First-principles data

r²SCAN+rVV10 gives antipolar orthorhombic (Pbca) Hf0.5Zr0.5O2 with Gd on 12.5% of the cation sites and compensating vacancies on 3.12% of the O sites (clamped to the polar phase's (001) plane at 0% biaxial strain, in its own lowest orientation, one quasi-random Hf14Zr14Gd4O62 cell) (remark: not checked against measurements) a pseudocubic short-axis length of 5.087 Å, a middle pseudocubic lattice parameter of 5.130 Å and a longest pseudocubic axis of 5.267 Å. r2SCAN meta-GGA predicts that tetragonal (P42/nmc) HfO2 with Ca on 3.12% of the cation sites, compensating vacancies on 1.56% of the O sites and uncompensated vacancies on 3.12% of the O sites (stress-free, one quasi-random Hf31CaO61 cell) (remark: not checked against measurements; the tetragonal cell is distorted, and is tetragonal only on average) has a pseudocubic short-axis length of 5.068 Å, a middle pseudocubic lattice parameter of 5.077 Å and a longest pseudocubic axis of 5.182 Å. r2SCAN meta-GGA gives antipolar orthorhombic (Pbca) HfO2 with N on 3.12% of the anion sites and compensating vacancies on 1.56% of the O sites (clamped to the polar phase's (111) plane at +2% biaxial strain, in its own lowest orientation, Hf32O61N2 cell) (remark: not checked against measurements) a pseudocubic short-axis length of 5.059 Å, a middle pseudocubic lattice parameter of 5.126 Å and a longest pseudocubic axis of 5.269 Å. DFT-LDA predicts that Hf0.5Zr0.5O2:Ca (Pca2₁, 6.25% cation-site substitution, 3.12% of O sites vacant for charge balance) (film constrained in plane to the (111) net of the polar phase, biaxially strained by +2%, own lowest-energy orientation, alloy modeled by one Hf15Zr15Ca2O62 SQS) (remark: not checked against measurements) has a pseudocubic short-axis length of 5.046 Å, a middle pseudocubic lattice parameter of 5.085 Å and a longest pseudocubic axis of 5.225 Å. r2SCAN meta-GGA gives monoclinic (P21/c) Hf0.5Zr0.5O2 with Ho on 18.8% of the cation sites and compensating vacancies on 4.69% of the O sites (stress-free, one quasi-random Hf13Zr13Ho6O61 cell) (remark: not checked against measurements) a pseudocubic short-axis length of 5.203 Å, a middle pseudocubic lattice parameter of 5.227 Å and a longest pseudocubic axis of 5.350 Å. r²SCAN+rVV10 gives polar o-phase (Pca21) HfO2 containing uncompensated O vacancies at a site concentration of 3.12% (epitaxially matched to polar-phase (111) at +2% in-plane biaxial strain, oriented to minimize its own energy, Hf32O62 cell) (remark: not checked against measurements) a pseudocubic short-axis length of 5.058 Å, a middle pseudocubic lattice parameter of 5.059 Å and a longest pseudocubic axis of 5.278 Å. DFT-LDA predicts that Hf0.5Zr0.5O2:Mg (Pca2₁, 6.25% cation-site substitution, 3.12% of O sites vacant for charge balance) (film constrained in plane to the (001) net of the polar phase, biaxially strained by -2%, own lowest-energy orientation, alloy modeled by one Hf15Zr15Mg2O62 SQS) (remark: not checked against measurements) has a pseudocubic short-axis length of 4.902 Å, a middle pseudocubic lattice parameter of 5.063 Å and a longest pseudocubic axis of 5.202 Å. r²SCAN+rVV10 gives non-polar orthorhombic (Pbcn) HfO2 with Ca on 3.12% of the cation sites and Nb on 6.25% of the cation sites (stress-free, one quasi-random Hf29Nb2CaO64 cell) (remark: not checked against measurements) a pseudocubic short-axis length of 4.902 Å, a middle pseudocubic lattice parameter of 5.204 Å and a longest pseudocubic axis of 5.720 Å. DFT (PBEsol) gives monoclinic (P21/c) Hf0.5Zr0.5O2 with Sr on 3.12% of the cation sites, compensating vacancies on 1.56% of the O sites and uncompensated vacancies on 1.56% of the O sites (stress-free, one quasi-random Zr16Hf15SrO62 cell) (remark: not checked against measurements) a pseudocubic short-axis length of 5.116 Å, a middle pseudocubic lattice parameter of 5.206 Å and a longest pseudocubic axis of 5.282 Å. r2SCAN meta-GGA predicts that Ag-doped m-HfO2 (P21/c), 6.25 cat% Ag, with 4.69% compensating O vacancies (fully relaxed, single Hf30Ag2O61 SQS) (remark: not checked against measurements) has a pseudocubic short-axis length of 5.121 Å, a middle pseudocubic lattice parameter of 5.178 Å and a longest pseudocubic axis of 5.310 Å. r2SCAN meta-GGA predicts that polar orthorhombic (Pca21) ZrO2 with Er on 6.25% of the cation sites and compensating vacancies on 1.56% of the O sites (clamped to the polar phase's (001) plane at +2% biaxial strain, in its own lowest orientation, one quasi-random Zr30Er2O63 cell) (remark: not checked against measurements) has a pseudocubic short-axis length of 5.031 Å, a middle pseudocubic lattice parameter of 5.188 Å and a longest pseudocubic axis of 5.400 Å. r2SCAN meta-GGA predicts that La-doped antipolar orthorhombic Pbca HfO2 with 6.25% La on the cation sites and 1.56% charge-compensating O vacancies on the O sites (film constrained in plane to the (001) net of the polar phase, biaxially strained by +2%, own lowest-energy orientation, alloy modeled by one Hf30La2O63 SQS) (remark: not checked against measurements) has a pseudocubic short-axis length of 4.968 Å, a middle pseudocubic lattice parameter of 5.158 Å and a longest pseudocubic axis of 5.387 Å. HSE06 hybrid DFT predicts that La-doped m-Hf0.25Zr0.75O2 (P21/c), 6.25 cat% La, with 1.56% compensating O vacancies (fully relaxed, single Zr23Hf7La2O63 SQS) (remark: not checked against measurements) has a pseudocubic short-axis length of 5.170 Å, a middle pseudocubic lattice parameter of 5.234 Å and a longest pseudocubic axis of 5.339 Å. DFT (PBEsol) predicts that antipolar orthorhombic (Pbca) Hf0.5Zr0.5O2 with K on 6.25% of the cation sites and compensating vacancies on 4.69% of the O sites (stress-free, one quasi-random Hf15Zr15K2O61 cell) (remark: not checked against measurements) has a pseudocubic short-axis length of 4.998 Å, a middle pseudocubic lattice parameter of 5.123 Å and a longest pseudocubic axis of 5.251 Å. DFT (PBEsol) predicts that non-polar orthorhombic (Pbcn) HfO2 with Se on 3.12% of the anion sites (Hf32O62Se2 supercell, cell shape and volume relaxed to zero stress) (remark: not checked against measurements) has a pseudocubic short-axis length of 4.964 Å, a middle pseudocubic lattice parameter of 5.225 Å and a longest pseudocubic axis of 5.726 Å. r2SCAN meta-GGA gives polar orthorhombic (Pca21) Hf0.5Zr0.5O2 with uncompensated vacancies on 3.12% of the O sites (clamped to the polar phase's (001) plane at -2% biaxial strain, in its own lowest orientation, one quasi-random Hf16Zr16O62 cell) (remark: not checked against measurements) a pseudocubic short-axis length of 4.951 Å, a middle pseudocubic lattice parameter of 5.156 Å and a longest pseudocubic axis of 5.276 Å.